Calculated properties

| Formula | System | Functional | Remark | ω_harm (intensity-weighted mean) [cm⁻¹] |
|---|---|---|---|---|
| OH-terminated α-cristobalite SiO2(101) with 4.9 single Si-OH groups per nm² | band of the bend of OH bonded to Si (mixed with the Si-O stretch of OH bonded to Si; the 3rd highest in wavenumber of 3 such; 2 modes per cell) at the reacting site before the step Sn-O-H* + HfCl4 → Sn-O-HfCl3* + HCl (earlier: SnCl4 binds at O-H and loses Cl as HCl, then H2O replaces the grafted group's Cl with OH, releasing HCl (three times)), cell area 1.6 nm² | DFT-PBEsol | such values missed their lab check in r2SCAN+rVV10 | 866 |